{"formula": "ZrSHCl", "sg": "R3m, No. 160", "xc": "HSE06+D3(BJ)", "bulk modulus [GPa]": 55}
{"formula": "Li2NaAuO", "sg": "P4/mmm", "xc": "MACE-MPA-0 (machine-learned potential)", "bulk modulus [GPa]": 47}
{"formula": "Ga2AlInN2As2", "sg": "Pm", "xc": "PET-OMAD-S (machine-learned potential)", "bulk modulus [GPa]": 99}
{"formula": "InGa2BSb4", "sg": "R3m", "xc": "PBEsol", "bulk modulus [GPa]": 55}